DFT results

r²SCAN gives IrLiMgSn (F4̄3m) a magnetic moment of 0.00 μB per atom. r²SCAN predicts that In₃Sn (P4/mmm) has a magnetic moment of 0.00 μB per atom. r²SCAN predicts that N₂PtSc₂ (I4/mmm) has a magnetic moment of 0.00 μB per atom. r2SCAN+rVV10 predicts that Na3VSeS3 (P21) has a magnetic moment of 0.00 μB per atom. r2SCAN+rVV10 gives Ag₃ITe (Pmn2₁) a magnetic moment of 0.00 μB per atom. r²SCAN gives CaLaN₂Sr (P3m1) a magnetic moment of 0.00 μB per atom. r2SCAN+rVV10 gives CuKS (Pnma) a magnetic moment of 0.00 μB per atom. r2SCAN+rVV10 gives GeTeTh (Imm2) a magnetic moment of 0.00 μB per atom. r²SCAN predicts that GeSSrTe (P2₁/m) has a magnetic moment of 0.00 μB per atom. r2SCAN+rVV10 gives ClI₂Ir (P1̄) a magnetic moment of 0.00 μB per atom. PBEsol gives rhombohedral O₃PbZr (R3m) a magnetic moment of 0.00 μB per atom. LDA gives PdSb₅ (P3̄m1) a magnetic moment of 0.00 μB per atom.